Computed values

Within r²SCAN with semicore states, a Ga atom (bonded to 5 O at 1.87 to 2.18 Å) in amorphous phase of In-Ga-Zn-O with 1:2:1 cation stoichiometry (pristine, quenched model 5) (remark: such values missed their lab check; a learned potential made the glass) is found to have a quadrupole coupling C_Q of ⁷¹Ga of 10.4 MHz.
Within HSE06-D3(BJ)//r²SCAN+rVV10, the reaction NH3 → NH2* + H* (dissociative adsorption) on anatase TiO2(101) without adsorbates (cell area 1.16 nm²) (remark: not checked against measurements) is found to have an adsorption energy before reaction (negative if bound) of -1.26 eV, a reaction energy (from the separated reactants to the product) of 0.01 eV and a reaction energy (from the separated reactants to the product, at the best site found) of -0.12 eV.
The reaction O-H* + Ti(C5Me5)(OMe)3 → O-Ti(C5Me5)(OMe)2* + MeOH (first ligand exchange) on α-cristobalite SiO2(101) with 4.9 single silanols per nm² (1.63 nm² cell) was studied in rev-vdW-DF2//r²SCAN+rVV10 (remark: not checked against measurements), where its adsorption energy before reaction (negative if bound) equals -1.17 eV, its reaction energy (from the separated reactants to the separated products) equals -0.94 eV, its reaction energy (from the separated reactants to the separated products, at the best site found) equals -1.08 eV, its reaction energy (from the separated reactants to the adsorbed products, before desorption) equals -1.39 eV and its desorption energy of the gaseous product equals 0.44 eV.
Within harmonic transition-state theory on rev-vdW-DF2, the reaction Ti(N(CH3)2)2Cl2* + H* → Ti(N(CH3)2)2Cl* + HCl* on Si-terminated C54-TiSi2(111) precovered with 13.9 H per nm² (supercell area of 1.36 nm²) (remark: this method missed its lab check on clean surfaces' barriers; the surface itself rearranges; the barrier may be too high, as the path starts above the reactants' lowest state; the layer rearranges into a higher form than its reference, and a lower one may exist; may include a further rebuilding of the surface; may be too fast, as any rise to the separated fragments isn't counted) is found to have a log10 of the forward rate constant in s⁻¹ (200 °C, per site at unit coverages) of -10.4, a log10 of the forward rate constant in s⁻¹ (300 °C, per site at unit coverages) of -6.3 and a log10 of the forward rate constant in s⁻¹ (400 °C, per site at unit coverages) of -3.3.
Within ωB97M-V/SMD//B3LYP-D4, TS3, Si-Ge scission of SiH2(OH)-GeH3 (SiGe cluster) by OH⁻ + N(CH3)4⁺, aqueous (3 further explicit waters, etchant at 1 mol/L, its parts already together, associative path; at this point: H transfer) is found to have an intrinsic atomic orbital charge on the central Si of 1.34 e and an intrinsic atomic orbital charge on the leaving Ge of -0.09 e.
A Si dangling bond (backed by two Si and one Ge, a centre of the Pb family) near the interface of SiO2/Si0.5Ge0.5(001) strained to Si (0.9 Å into the Si0.5Ge0.5 from interface 1, total charge -1, reaction: Si-H + H in a bond of the channel → bare Si + H2) was studied in r²SCAN (remark: one path at one site in one model; the bonds that change differ from those named; the products have a lower arrangement; only H's modes are counted; the same calculation in HSE06 missed its lab check), where its zero-point correction to the forward barrier (with hydrogen) equals -0.105 eV, its zero-point correction to the forward barrier (with deuterium) equals -0.074 eV, its zero-point correction to the reverse barrier (with hydrogen) equals -0.055 eV, its zero-point correction to the reverse barrier (with deuterium) equals -0.039 eV, its zero-point correction to the reaction energy (with hydrogen) equals -0.050 eV and its zero-point correction to the reaction energy (with deuterium) equals -0.035 eV.
Within r²SCAN+rVV10 on rescaled rev-vdW-DF2 geometries, Ag substituting for one Al atom in the outermost atomic layer of Al-terminated NiAl(100) (remark: the same calculation in rev-vdW-DF2 missed its lab check on pure metals) is found to have a segregation energy (from the like site 5.7 Å deep, negative if this site is favored) of -1.80 eV.
a substrate-free Hf0.5Zr0.5O2 film 5 cation layers thick, cut parallel to the (211) plane of the antipolar Pbca crystal (bare slab biaxially strained by +1.5%, Hf and Zr on alternating cation planes, indices based on a 10.0 × 5.2 × 5.1 Å unit cell) was studied in r²SCAN+rVV10 (remark: not checked against measurements; it may have no barrier to the lower form; only metastable), where its mean bond length of O bound to 2 cations (at the face with the lower vacuum level) equals 1.99 Å, its mean Bader charge of O bound to 2 cations (at the face with the lower vacuum level) equals -1.26 e, its mean bond length of O bound to 3 cations (at the face with the lower vacuum level) equals 2.18 Å, its mean Bader charge of O bound to 3 cations (at the face with the lower vacuum level) equals -1.34 e, its mean bond length of O bound to 4 cations (at the face with the lower vacuum level) equals 2.20 Å and its mean Bader charge of O bound to 4 cations (at the face with the lower vacuum level) equals -1.34 e.
the reaction SiH2I2* → SiH2I* + I* on Ni-terminated δ-Ni2Si(100) (axes b < a < c) precovered with 2.9 CH2CHCH2 per nm² (1.05 nm² cell) was studied in harmonic transition-state theory on rev-vdW-DF2 (remark: this method missed its lab check on clean surfaces' barriers; the layer rearranges into a higher form than its reference, and a lower one may exist; it may split as it lands; the barrier may be too high, as the path starts above the reactants' lowest state; the saddle has no imaginary mode on a rigid slab; the barrier may be too low, as DFT didn't follow the whole path), where its log10 of the forward rate constant in s⁻¹ (200 °C) equals 2.5, its log10 of the forward rate constant in s⁻¹ (300 °C) equals 4.2 and its log10 of the forward rate constant in s⁻¹ (400 °C) equals 5.4.
Within r²SCAN, Ga interstitial in a-La2O3 (Fermi level at the middle of the band gap) (remark: not checked against measurements; a learned potential made the glass) is found to have a most stable charge state of 3 e.
MoO2F2 adsorbed on Mo(110) precovered with 7.1 CH3 per nm² (1.12 nm² cell) was studied in rev-vdW-DF2, where its shortest bond from adsorbate Mo to surface Mo equals 2.56 Å, its shortest bond from adsorbate O to surface Mo equals 2.06 Å, its longest Mo-F bond length within the adsorbate equals 1.93 Å and its longest Mo-O bond length within the adsorbate equals 2.08 Å.
Within r²SCAN+rVV10 with HSE06 band edges, a bromine-for-tellurium substitution in rhombohedral diantimony tritelluride (3a site, 6-fold coordinated by Sb, average neighbour distance 3.17 Å, with elemental reservoirs) (remark: an unsure finite-size correction; not checked against measurements) is found to have a formation energy with Fermi level in mid gap of -0.38 eV and a most stable charge with Fermi level in mid gap of 1 e.
Within TASK, oxygen vacancy near the Al2SiO5/GaN(0001) interface (4.0 Å deep in amorphous Al2SiO5, from the Ga-face GaN(0001) interface (no. 1), at a site with bonds to 2 Al and 1 Si) (remark: one site in one model; a metastable level in HSE06; a nearby site is lower; a lower state of another sort isn't counted; includes a wider rearrangement of the stack; a lower structure may be missing; the same calculation in HSE06 missed its lab check) is found to have a transition level above valence band of GaN (+2/+1) of 2.76 eV.
Within r²SCAN+rVV10, the etch step F2(g) → 2 F (each on 1 C) (F2 breaking its F-F bond) on clean diamond(100)-(2×1) surface with symmetric dimers (cell area 1.01 nm²) (remark: r2SCAN+rVV10's magnetism here may be an artefact; charges from the smooth valence density) is found to have a total Bader charge of the atoms that came from the gas (with the products adsorbed) of -1.33 e.
Within r²SCAN molecular dynamics, the recoil ejection of HfBr from the surface of reconstructed bare monoclinic HfO2(001) with O then replaced by 2 Br at 2.8 per nm² (HfBr launched outward along the surface normal with 15.04 eV, all its atoms at one velocity, 3 Hf-O and 1 Hf-Br surface bonds, Hf 2.47 Å below the highest atom, 1.06 nm² cell at 0 K, single run, the outgoing fragment being the kicked atoms with any ligands still hanging on, minus any that broke away) (remark: may be off, as the trajectory didn't conserve energy well) is found to have a kinetic energy of the departing fragment along the normal (at 190.48 fs) of 1.10 eV.
Within r²SCAN, a chlorine interstitial defect in ditantalum carbide (Ta2C) in P-3m1, trigonal (other low-energy position, Cl in place of a host C pushed off-site, Cl neighbors Ta ×6 and C ×1, Cl offset 0.22 Å from the nearest regular C lattice site) is found to have a Bader charge of Cl of -1.06 e and a Bader volume of Cl of 13.9 Å³.